Simulation summary

Crystal	Case	Functional	Remark	Reacting Hf-S distance at the transition state [Å]	Reacting Hf-Cl distance at the transition state [Å]	Reacting Cl-W distance at the transition state [Å]
bare W(110)	reaction [S]* + HfCl4 → Cl* + [S]HfCl3* at a full inhibitor layer of butanethiol (bound by BuSH → C4H9* + S* + ½ H2; 2.7 per nm²), 1.48 nm² cell	r2SCAN+rVV10	an unconfirmed saddle	2.59	3.40	2.48